Computed values

* Li2NbVSe4 (11-20) surface [P-6m2], 8.6 Å slab: HSE12s (remark: doubtful) EA 4.5 eV
* LaRh2B2N (100) surface [I4/mmm], 3.9 Å slab: r²SCAN+rVV10 EA 3.9 eV